At the r²SCAN+rVV10 level, LiBePdBr₅ in Pm (remark: without LO-TO splitting) shows a highest optical phonon frequency at Γ of 543 cm-1.
At the r²SCAN+rVV10 level, CaBiI in P2₁/m shows a density of 6.41 g/cm³, an energy of cohesion of 3.27 eV per atom and a DOS at the Fermi level of 0.084 per eV per atom.
At the an independent-particle absorption spectrum (r²SCAN, shifted to G0W0's gap) level, cubic dimagnesium silicide shows a computed energy of the absorption threshold above the fundamental gap of 1.90 eV.
At the r²SCAN, from the optical spectrum level, Y₂Zn₁₇ in R3̄m shows an intraband plasma frequency of 4.46 eV.
At the DFT (r2SCAN) level, pyrochlore cadmium niobate shows a density of 6.19 g/cm³, an energy relative to the most stable decomposition products of 13 meV atom⁻¹ and an energy of cohesion of 5.52 eV per atom. In the lab, it shows a density of 6.28 g/cm³ (cubic, 298 K).
At the isotropic Eliashberg theory in PBEsol level, PtCuAl₄ in P4/mmm shows an isotropic Migdal–Eliashberg critical temperature of 0.0 K.
At the isotropic Eliashberg theory in PBEsol level, Zr₂Rh in I4/mcm shows an isotropic Migdal–Eliashberg critical temperature of 14.7 K. In the lab, it shows a superconducting temperature of 11.2 K.
At the a calculation of effective masses (r²SCAN on HSE06's structure, without spin-orbit coupling) level, ZnScGaO4 in R3m shows a mean hole effective mass m_h* of 2.49 m0, a DOS effective mass of electrons m_de of 0.37 m0, a m*_e along the lightest axis of 0.36 m0, a largest principal value of the conduction-band effective mass tensor of 0.40 m0, an energy separation to the next conduction band at the CBM of 2.07 eV and a valence-band DOS effective mass of 6.32 m0.
According to DFT (r2SCAN), Li₂WO₄ (lithium tungsten oxide) in P2₁2₁2₁ has a computed band gap of 3.0 eV. When Li2WO4 (R-3) is measured, the optical gap is 3.5 eV (indirect-transition Tauc fit, Kubelka-Munk Tauc plot).
According to DFT (r2SCAN), TaMoS₄ in Pmm2 has a density of 5.19 g/cm³, an energy relative to the most stable decomposition products of 30 meV atom⁻¹, an energy of cohesion of 5.30 eV per atom and a DOS at the Fermi level of 0.36 per eV per atom.
According to a learned potential, harmonic, on a structure that the potential relaxed and DFT didn't, SrCu₂ in P6/mmm has a frequency of the softest zone-centre optic mode with a machine-learning interatomic potential (negative when imaginary) of 115 cm-1, a MLIP highest zone-center phonon frequency without the non-analytical correction of 178 cm-1, a lowest phonon frequency at cell-doubling wavevectors from a machine-learning potential (negative if imaginary) of 50 cm-1, a most negative phonon frequency (MLIP, 0 if no imaginary modes) of 0 cm-1, a maximum phonon frequency (machine-learning potential) of 186 cm-1 and an average vibrational frequency calculated with a machine-learned force field of 116 cm-1.
At the r²SCAN+rVV10 level, SrPtGa₄Si₂ in R3̄m shows a V/N of 20 Å³/atom.
According to r²SCAN+rVV10, Cd4ZnTe5 in I-4 has a formation energy of -0.5 eV per atom.
According to RPBE, ScCuSn in P6₃mc (compare: structure) has a GGA-RPBE atomic volume of 20.01 Å³/atom and a ΔE_f (RPBE) of -0.508 eV per atom.
At the r²SCAN+rVV10 level, Na₂ThSb₂ in P3̄m1 shows a DOS effective mass of electrons m_de of 3.08 m0, a m*_e along the lightest axis of 0.60 m0, a largest principal value of the conduction-band effective mass tensor of 1.31 m0, an energy separation to the next conduction band at the CBM of 0.89 eV, a valence-band DOS effective mass of 3.74 m0 and a hole effective mass in the lightest direction of 0.66 m0.
At the DFT (PBEsol) level, Mg3Hg2In in Pmma shows a net magnetization of 0.0 μB per atom.